DFT (r2SCAN) gives KFe12Ge6 (P-62m) a density of 6.51 g/cm^3, an energy of cohesion of 4.21 eV per atom and a N(E_F) of 0.488 per eV per atom.
DFT (r2SCAN) gives In2SiF6 (P-3m1) a density of 4.43 g/cm^3, an energy relative to the most stable decomposition products of 19 meV per atom and an energy of cohesion of 4.38 eV per atom.